Calculated properties

Task: estimate the r2SCAN+rVV10 result for GaS2 [Cc].
Answer: formation enthalpy -0.53 eV per atom

Q: What does revTPSS give for YFe2GaGe [No. 107]?
A: The mean atomic volume is 15.8 Å³/atom.

Task: estimate the r2SCAN meta-GGA result for the (10-12) facet of ZrTiCrMn3 [No. 186].
Answer: E_surf 2.14 J/m2

Task: estimate the r2SCAN+rVV10 result for Ag2HgSiS4 [I-4].
Answer: mean atomic volume 22.1 Å³/atom

Q: What does HSE06 hybrid DFT give for MgScZrN3 [No. 12]?
A: The computed energy band gap is 1.57 eV.

Q: What does r2SCAN+rVV10 give for Ir3BSb [No. 5]?
A: The theoretical density is 16.02 g cm⁻³, the energy above the lowest-energy combination of other phases is 79 meV/atom, the E_coh is 6.54 eV per atom and the density of states at the Fermi level is 0.34 per eV per atom.

Task: estimate the r2SCAN+rVV10 result for AlSi2Bi [No. 139].
Answer: theoretical density 5.37 g cm⁻³, energy above the lowest-energy combination of other phases 379 meV/atom, E_coh 3.60 eV per atom and density of states at the Fermi level 0.40 per eV per atom

Task: estimate the linear response in PBEsol result for CuBi [No. 51].
Answer: total EPC strength 0.57